At the HSE06-D3(BJ)//r2SCAN+rVV10 with a ωB97M-V cluster correction level, the reaction Al-O-H* + SiMe3(NMe2) → Al-O-SiMe3* + HNMe2 (next cycle's ligand exchange; following O-H* + AlMe3 → O-AlMe2* + CH4 and then O-AlMe2* + H2O → O-AlMe(OH)* + CH4 and then O-AlMe(OH)* + H2O → O-Al(OH)2* + CH4; the grafted Al is bonded to one O and one OH of the surface) on α-cristobalite SiO2(101) with a single-silanol surface concentration of 4.9 × 10¹⁴ cm⁻² (1.63 nm² supercell) (remark: not checked against measurements; includes a rearrangement of the surface; the starting surface has a lower form) shows a reactant adsorption energy (negative if bound) of -1.31 eV. According to rev-vdW-DF2//r2SCAN+rVV10, the reaction N-H* + LaCp3 → N-La(C5H5)2* + CpH (first ligand exchange) on β-Si3N4(0001) terminated with 6.0 NH2 and 6.0 NH groups per nm² (1.50 nm² supercell) (remark: not checked against measurements) has a reactant adsorption energy (negative if bound) of -1.05 eV, a reaction energy from separated reactants to separated products of 0.72 eV, an E_rxn at the preferred site among those considered (non-interacting reactants to non-interacting products) of 0.35 eV, a relative energy of the adsorbed product state before desorption (separated reactants = 0) of 0.28 eV and a desorption energy of the gaseous byproduct of 0.44 eV. According to r2SCAN+rVV10, the ligand transfer F* + BCl3 → Cl* + BFCl2, which hands Cl to a top Al atom (originally bonded to 5 F; already with 1 Cl in place of as many F) on fivefold-coordinated site on the α-AlF3 (01-12) surface (1.92 nm² surface cell) (remark: not checked against measurements; other bonds change too) has an adsorption energy before reaction (negative if bound) of -0.85 eV. At the rev-vdW-DF2//r2SCAN+rVV10 level, the reaction N2H4 → NH2* + NH2* (dissociative adsorption) on adsorbate-free Cu(100) (1.01 nm² surface cell) (remark: not checked against measurements) shows an adsorption energy before reaction (negative if bound) of -0.98 eV and an overall reaction energy, from the separated reactants to the product of -2.32 eV. According to rev-vdW-DF2//r2SCAN+rVV10, the reaction O-GaMe2* + H2O → O-GaMe(OH)* + CH4 (co-reactant's ligand exchange; following O-H* + GaMe3 → O-GaMe2* + CH4; the grafted Ga is bonded to one O and one OH of the surface) on (0001) surface of α-Al2O3, hydroxylated with 15.3 bridging OH per nm² (1.37 nm² supercell) (remark: not checked against measurements; includes a rearrangement of the surface) has a reactant adsorption energy (negative if bound) of -0.68 eV. At the RPBE//r2SCAN+rVV10 level, the reaction O-Ti(OMe)3* + H2O → O-Ti(OH)(OMe)2* + MeOH (co-reactant's ligand exchange; following O-H* + Ti(OMe)4 → O-Ti(OMe)3* + MeOH; the grafted Ti is bonded to one O and one OH of the surface) on hydroxylated TiO2 (anatase) (001), 4.7 terminal OH/nm^2 (1.28 nm² surface cell) (remark: not checked against measurements) shows an adsorption energy before reaction (negative if bound) of -0.09 eV, a reaction energy from separated reactants to separated products of -0.20 eV, an energy change from the separated reactants to the separated products, at the energetically preferred site found of 0.04 eV, an energy change from separated reactants to products still adsorbed on the surface of 0.08 eV and a desorption energy E_des (gaseous product) of -0.29 eV. According to RPBE//r2SCAN+rVV10, the etch step *GaF + HF(g) → *GaF-F + H (on 1 As) (HF splitting its H-F bond; once the site has reacted with 1 HF) on bare GaAs(110) (1.35 nm² cell) (remark: not checked against measurements) has a reactant adsorption energy (negative if bound) of -0.43 eV. At the HSE06-D3(BJ)//r2SCAN+rVV10 level, the etch step (*Ge)SiBr3 + H2O(g) → *GeH + SiBr3(OH)(g) (H2O breaking the last Si-Ge back bond) on slab of Ge(111) whose top-layer atoms are each capped with one H (1.25 nm² surface cell) (remark: not checked against measurements) shows a reactant adsorption energy (negative if bound) of -0.21 eV, a reaction energy from separated reactants to separated products of 0.06 eV, a relative energy of the adsorbed product state (separated reactants = 0) of -0.42 eV and a desorption energy E_des of the volatile product of 0.48 eV. At the HSE06-D3(BJ)//r2SCAN+rVV10 level, the reaction GeH4(g) + H* → GeH3* + H2(g) (exchange with a surface group; the molecule's Ge atom gives one of its own H atoms to the leaving group, and takes the surface's) at a surface Sn atom next to Ge on H-terminated Ge(001)-(2×1) (2.56 nm² surface cell) (remark: not checked against measurements) shows an adsorption energy before reaction (negative if bound) of -0.32 eV and an energy change from the separated reactants to the separated products, at the energetically preferred site found of -0.62 eV. At the ωB97M-V//r2SCAN+rVV10 level, the reaction SiH3Cl(g) → SiH3* + Cl* (dissociative adsorption) at two neighbouring atoms of a step's edge (bare C and bare C) on otherwise H-covered 4H-SiC(0001) with bilayer steps (2.62 nm² cell) (remark: not checked against measurements) shows an adsorption energy before reaction (negative if bound) of -0.32 eV and an overall reaction energy, from the separated reactants to the product of -2.38 eV. According to r2SCAN+rVV10, the etch step *GaBr + HBr(g) → *GaBr-Br + H (on 1 As), where Br is shared with Ga (HBr splitting its H-Br bond; once the site has reacted with 1 HBr) on adsorbate-free In0.5Ga0.5As(110) (1.46 nm² surface cell) (remark: not checked against measurements; the alloy is an ordered stand-in) has a reactant adsorption energy (negative if bound) of -0.72 eV and an energy of the product state with respect to the non-interacting reactants of -0.63 eV. At the ωB97M-V//r2SCAN+rVV10 level, the ligand transfer F* + Al(CH3)3 → CH3* + AlF(CH3)2, which hands CH3 to a top Hf atom (originally bonded to 6 F; already with 2 CH3 in place of as many F) on HfF4(100) (1.52 nm² cell) (remark: not checked against measurements) shows an adsorption energy before reaction (negative if bound) of -1.38 eV and an energy of the separated products relative to the separated reactants, in the most stable surface configuration found of 0.97 eV. According to RPBE//r2SCAN+rVV10, the reaction O-Ga(NMe2)2* + H2O → O-Ga(NMe2)(OH)* + HNMe2 (co-reactant's ligand exchange; following O-H* + Ga(NMe2)3 → O-Ga(NMe2)2* + HNMe2; the grafted Ga is bonded to one O and one OH of the surface) on hydroxylated β-Ga2O3(010) surface (5.8 terminal OH nm⁻², 5.8 bridging OH nm⁻²) (1.37 nm² surface cell) (remark: not checked against measurements) has an adsorption energy before reaction (negative if bound) of -0.18 eV, an energy change from the separated reactants to the separated products, at the energetically preferred site found of -1.28 eV and an energy change from separated reactants to products still adsorbed on the surface of -0.12 eV. At the r2SCAN+rVV10 level, the etch step (*Si)3Si(CH3) + H2O(g) → (*Si)2Si(CH3)(OH) + *SiH (H2O breaking the Si-Si back bond) on slab of Si(111) whose top-layer atoms are each capped with one H (1.15 nm² surface cell) (remark: not checked against measurements) shows a reactant adsorption energy (negative if bound) of -0.13 eV and an energy of the product state with respect to the non-interacting reactants of 0.24 eV. According to r2SCAN+rVV10, the reaction O-H* + BCl3 → O-BCl2* + HCl (first ligand exchange) on hydroxylated m-HfO2(-111) (2.3 terminal OH, 2.3 bridging OH and 2.3 H2O nm⁻²) (1.31 nm² supercell) (remark: not checked against measurements; includes a rearrangement of the surface; other bonds change too) has a reactant adsorption energy (negative if bound) of -2.21 eV. According to RPBE//r2SCAN+rVV10, the reaction N-Ti(NEtMe)3* + NH3 → N-Ti(NH2)(NEtMe)2* + HNEtMe (co-reactant's ligand exchange; following N-H* + Ti(NEtMe)4 → N-Ti(NEtMe)3* + HNEtMe; the grafted Ti is bonded to one N of the surface) on TiN(111), with a full layer of NH in the places of the next N (0.93 nm² cell) (remark: not checked against measurements) has an adsorption energy before reaction (negative if bound) of 0.11 eV, a reaction energy from separated reactants to separated products of -0.27 eV, an energy change from separated reactants to products still adsorbed on the surface of 0.53 eV and a desorption energy E_des (gaseous product) of -0.80 eV.